Simulation summary

According to r2SCAN+rVV10, TlAg3TiSe4 (P-43m) has a mean Bader charge on thallium atoms of 0.64 e, a mean Bader charge on silver atoms of 0.28 e, a mean Bader charge on titanium atoms of 1.62 e and a mean Bader charge on selenium atoms of -0.78 e.
At the r²SCAN level, Ti3Nb2B6 (Cmmm) shows a mean Bader charge on titanium atoms of 1.44 e, a mean Bader charge on niobium atoms of 0.93 e and a mean Bader charge on boron atoms of -1.03 e.